Computed values

Zn2GeSiN4 in Pc | PET-OMat-S (machine-learned potential) (remark: without LO-TO splitting) | top optical phonon 839 cm-1
thiospinel Co2FeS4 | DFT (r2SCAN) (remark: doubtful: it includes the strain energy of another functional's geometry) | energy of formation -0.41 eV/atom